Crystal	System	Functional	Remark	A_iso(⁶⁹Ga) [MHz]	Dipolar hyperfine coupling T(⁶⁹Ga) (A∥ = A_iso + 2T) [MHz]
hexagonal gallium nitride	Li–Li complex (Li_{i}–Li_{Ga}), charge +1, spin 1, about Cs symmetry, nucleus: Ga with 4 N at 1.93 to 1.94 Å, 1.94 Å from the atom with the most spin	r2SCAN on HSE06 geometries	the isotropic part lacks core polarization; in a test radical the isotropic part was over 25% off the all-electron value	-45.4	0.89